DFT results

protonolysis reaction Ta(CH3)Cl2I2(g) + HI(g) → TaCl2I3(g) + CH4(g); transition-state theory with Eckart tunneling on PBE0-D3(BJ)//ωB97X-D3(BJ) (remark: the same calculation in ωB97M-V missed its lab check on rates); log10 of the rate constant in cm³ molecule⁻¹ s⁻¹ (100 °C, high-pressure limit) -18.5; log10 of the rate constant in cm³ molecule⁻¹ s⁻¹ (200 °C, high-pressure limit) -17.7; log10 of the rate constant in cm³ molecule⁻¹ s⁻¹ (300 °C, high-pressure limit) -17.1; log10 of the rate constant in cm³ molecule⁻¹ s⁻¹ (400 °C, high-pressure limit) -16.7